Simulation summary

compound	symmetry	case	method	remark	result
orthorhombic NiCoGeSi	No. 25	-3% biaxial strain in the (100) plane	optB86b-vdW	doubtful: it relaxed to a cell whose proportions differ from the given one's by over 8%	volume 12 Å³/atom
Si2CGe	P3m1	+2% biaxial strain in the (10-10) plane	DFT (PBE)	-	density of states within about 0.2 eV of the Fermi level 0.239 states/eV per atom; mean in-plane stress, positive in tension 3.956 GPa